We ran Eliashberg theory (on r2SCAN's linear response, with PBEsol's spin-orbit correction) on Hf2Nb2C3 (R-3m) (spin-orbit: if heavy) and found that its T<sub>c</sub> from the isotropic Eliashberg equations using r2SCAN with any SOC correction applied is 0.0 K, its T<sub>c</sub> (anisotropic Eliashberg, r2SCAN, any SOC correction included) is 0.0 K, its λ is 0.32, its logarithmic average phonon frequency ω<sub>log</sub> is 33.3 meV, its Sommerfeld coefficient γ (r2SCAN, SOC-corrected where applicable) is 5.18 mJ/(mol K²) and its λ × mean-squared phonon energy from r2SCAN (SOC correction included, if any) is 729 meV². When Nb2NiSi2 (Immm) is calculated with isotropic Eliashberg theory in r2SCAN, the T<sub>c</sub> from the isotropic Eliashberg equations using r2SCAN with any SOC correction applied is 0.0 K.